O vacancy with added 2 H near the interface of SiO2 on the polar faces of 4H-SiC (model 3), depth 0.8 Å in a-SiO₂ from interface 1, on Si-face 4H-SiC (0001); DFT-HSE06 (remark: one site in one model; not checked against measurements); binding energy (positive if bound) relative to 2 separate atoms of interstitial H 5.0 Å into the amorphous SiO2 (Fermi level at the VBM of 4H-SiC): 1.42 eV; binding energy (positive if bound) relative to 2 separate atoms of interstitial H 5.0 Å into the amorphous SiO2 (Fermi level at mid-gap of 4H-SiC): 2.81 eV; binding energy (positive if bound) relative to 2 separate atoms of interstitial H 5.0 Å into the amorphous SiO2 (Fermi level at the CBM of 4H-SiC): 1.67 eV